At the DD-r2SCAN level, a pair made of gallium incorporated on the silicon sublattice and vanadium incorporated on the silicon sublattice in 4H-silicon carbide (space group P6_3mc) (first defect on the hexagonal (h) and second on the cubic (k) Si site, net magnetic moment 1 μB when the charge is -1 and 2 μB when it is -2) (remark: the pair isn't bound at some charges; such values missed their lab check) shows an emission linewidth at 0 K for hole capture by the -2 charge state of 0.43 eV.

According to r²SCAN, silver incorporated on the aluminum sublattice (AgAl) in aluminum nitride (overall spin moment 2 μB when the defect charge is 0, 1 μB when it is -1) (remark: such values missed their lab check) has an emission linewidth at 0 K for electron capture by the 0 charge state of 0.45 eV and an emission linewidth at 0 K for hole capture by the -1 charge state of 0.43 eV.